Q: What does HSE06 give for an O vacancy with added F near the interface of amorphous HfO2 on amorphous Al2O3 (1.9 Å into the amorphous HfO2 from interface 1) (remark: one site in one model; the defect moves or rebonds away from this site; a lower structure may be missing; a nearby site is lower; a lower state of another sort isn't counted; not checked against measurements)?
A: The binding energy (positive if bound) relative to a free F atom (Fermi level at the VBM of amorphous HfO2) is 1.46 eV and the binding energy (positive if bound) relative to a free F atom (Fermi level at mid-gap of amorphous HfO2) is 4.24 eV.

Q: What does r2SCAN+rVV10//rev-vdW-DF2 give for *HCOOH → *HCOO + *H on C₆H₆*-precovered Mo(321), 1.2 C₆H₆* nm⁻² (lateral cell area: 1.67 nm²) (remark: the same calculation in rev-vdW-DF2 missed its lab check on clean surfaces' barriers; the clean surface's cell may differ in width)?
A: The energy of the transition state less that on the clean surface, both relative to the gas is -0.15 eV.

Task: estimate the ωB97X-D3(BJ) result for the reactant complex of the gas-phase oxidative addition RhCp(CO) + PH3 → RhH(PH2)Cp(CO) (singlet).
Answer: P-H distance (bond that the reaction breaks) 1.41 Å, P-H Mayer bond order (bond that the reaction breaks) 0.93, Rh-P distance (bond that the reaction forms) 2.20 Å, Rh-P Mayer bond order (bond that the reaction forms) 0.93, Rh-H distance (bond that the reaction forms) 3.15 Å and Rh-H Mayer bond order (bond that the reaction forms) 0.00

Task: estimate the r2SCAN on HSE06 geometries result for the strontium–vacancy complex (Sr_Hf–V_O) in monoclinic HfO₂ (P2₁/c) (charge +1, spin 1/2, on the O site with 3 Hf at a mean 2.08 Å, about C1 symmetry, nucleus: Hf with 7 O at 2.02 to 2.26 Å, 4.19 Å from the atom with the most spin) (remark: this charge is never the stable one; the isotropic part lacks core polarization).
Answer: isotropic ¹⁷⁷Hf hyperfine coupling a 0.81 MHz and axial ¹⁷⁷Hf hyperfine coupling b (A∥ = a + 2b) 1.20 MHz

Task: estimate the PBEsol result for tetragonal Mo₅Si₃ (I4/mcm) (W₅Si₃-type crystal, [001] tensile test, cell otherwise free to relax) (remark: past the first instability in r2SCAN).
Answer: true tensile stress (at 10% tensile strain) 22.5 GPa, true tensile stress (at 12.5% tensile strain) 24.8 GPa, true tensile stress (at 15% tensile strain) 26.2 GPa, true tensile stress (at 17.5% tensile strain) 27.4 GPa, true tensile stress (at 20% tensile strain) 28.5 GPa and true tensile stress (at 22.5% tensile strain) 29.3 GPa

Q: What does r2SCAN give for AlP (F-43m) with a substitutional tin concentration of 1.5×10²¹ cm⁻³ (6.25% of the aluminum sublattice) (periodic arrangement of neutral dopant atoms, cell size and shape as in the undoped r2SCAN bulk) (remark: not checked against measurements)?
A: The change from spin-orbit coupling in the Fermi level's depth in the band (undoped host with as many electrons in rigid bands) is 0.000 eV.

Task: estimate the LDA on r2SCAN+rVV10 geometries result for the Mo/o-Hf₀.₅Zr₀.₅O₂/Mo stack in short circuit ((001)-oriented Pca2_1 film, (110)-oriented metal) (8 cation planes thick, ordered alloy, bcc Mo strained to fit the film, abrupt single-domain model, polarization counted from cubic fluorite, with 1/2 O removed and 1/2 F added for each outermost cation at its top interface, at the top electrode) (remark: the same calculation in r2SCAN+rVV10 missed its lab check; includes any change in the interface's bonding).
Answer: change in the electron barrier on polarization switching (pointing away from the electrode minus toward it) -0.13 eV

Task: estimate the r2SCAN result for Ta_Ti-doped cubic SrTiO₃ (Pm-3m) at 12.5% Ti-site occupancy (2.1×10^21 cm^-3) (regularly spaced neutral dopants, constrained to the pristine r2SCAN cell, no SO coupling) (remark: not checked against measurements; forms that distort the whole host were lower).
Answer: shift on doping of the lowest level into which the valence band edge splits -0.321 eV, spectral weight of the lowest level into which the valence band edge splits 27 %, shift on doping of the second-lowest level into which the valence band edge splits -0.123 eV and spectral weight of the second-lowest level into which the valence band edge splits 72 %

Task: estimate the r2SCAN result for the 14 O atoms (those within 4 Å of the defect) at an O vacancy (charge 0; the missing O was bonded to 3 Ga; nearest metals Ga at 1.4 Å, Ga at 1.8 Å, Ga at 2.2 Å, Ga at 2.8 Å and Ga at 3.0 Å) in a-Ga₂O₃ (remark: not checked against measurements; a learned potential made the glass).
Answer: mean initial-state O 1s binding-energy shift (relative to the same atoms without the defect) 0.09 eV

Q: What does r2SCAN+rVV10 give for (In, Sb) co-doped anatase TiO₂ (1 In_Ti + 1 Sb_Ti in 16 f.u.) (lowest-energy config. found, stress σ = 0, s.g. P1) (remark: not checked against measurements)?
A: The largest displacement of O from its ideal site is 0.18 Å.

Task: estimate the rev-vdW-DF2 result for CH₃CH(CH₃)OH(ads) on Ru(0001) at a preadsorbed p-cymene coverage of 0.6 nm⁻² (1.59 nm² cell, cymene: p-cymene).
Answer: shortest bond from adsorbate O to surface Ru 2.29 Å, longest C-C bond length within the adsorbate 1.52 Å and C-O bond length within the adsorbate 1.47 Å

Task: estimate the r2SCAN result for strontium- and molybdenum-codoped HfO₂, space group Pbcn (No. 60), cation-site fractions 3.12% Sr and 3.12% Mo (fully relaxed, single Hf₃₀SrMoO₆₄ SQS) (remark: not checked against measurements).
Answer: calculated band gap (counting any defect levels) 2.60 eV

Q: What does r2SCAN+rVV10 give for the etch step *AlCl2 + Cl2(g) → *AlCl2-Cl + Cl (on 1 Al and 1 N), where Cl is shared with Al (Cl2 splitting its Cl-Cl bond; once the site has reacted with 2 Cl2) on bare AlN(10-10) (0.93 nm² cell) (remark: other bonds change too; the product is barely a minimum; the product isn't quite the equation's)?
A: The zero-point correction to the reaction energy (from the separated reactants to the product) is 0.02 eV.

Q: What does r2SCAN+rVV10 give for substitutionally doped 2H-MoTe₂ (P63/mmc, Br on Te, site fraction 6.25%, N_Br = 1.6×10²¹ cm⁻³) (bulk layered crystal, periodic array of neutral dopants, at the undoped r2SCAN+rVV10 lattice, site symmetry m) (remark: not checked against measurements; another form is close in energy, and other methods may prefer it)?
A: The mean nearest-neighbor distance of Br is 2.654 Å, the shortest nearest-neighbor distance of Br is 2.625 Å, the longest nearest-neighbor distance of Br is 2.668 Å, the displacement of Br from the lattice site is 0.15 Å, the magnetic moment per dopant is 1 μB and the mean nearest-neighbor distance of the replaced atom in the undoped host is 2.722 Å.

Task: estimate the HSE06 result for the boron–scandium complex (B_Si–Sc_Si) in 4H-SiC (4H polytype, charge -1, spin 1/2, on the hexagonal site of Si and the quasi-cubic site of Si, about Cs symmetry, nucleus: Si with 4 C at 1.87 to 1.89 Å, 4.53 Å from the atom with the most spin, mean of 2 alike) (remark: the isotropic part lacks core polarization).
Answer: isotropic ²⁹Si hyperfine coupling a -8.88 MHz and axial ²⁹Si hyperfine coupling b (A∥ = a + 2b) -2.07 MHz

Task: estimate the r2SCAN result for a Zn atom (bonded to 5 O; 3.64 Å from the defect) at an O vacancy (charge 0; the missing O was bonded to 1 Ga and 3 Zn; nearest metals Zn at 1.7 Å, Zn at 1.7 Å, Zn at 1.9 Å, Ga at 2.1 Å and Ga at 3.3 Å) in amorphous In-Ga-Zn-O (In:Ga:Zn = 1:3:6) (remark: not checked against measurements; a learned potential made the glass; with the core hole its sign may differ).
Answer: initial-state Zn 1s binding-energy shift (relative to its element's mean in the defect-free film) 0.76 eV and initial-state Zn 1s binding-energy shift (relative to the same atom without the defect) 0.49 eV